Computed values

crystal & space group & system & theory & substitution energy [eV] \\
\hline
Ti2AlSn & P4/mmm & Mo substituting for Ti, 1 in 16 & PET-OMat-S (machine-learned potential) & 1.1 \\